Calculated properties

stannite-type ZnCu<sub>2</sub>SiTe<sub>4</sub>, (100) plane strained biaxially by -2.4%
functional: GGA-PBEsol
remark: without LO-TO splitting
top zone-centre optical mode: 350 cm⁻¹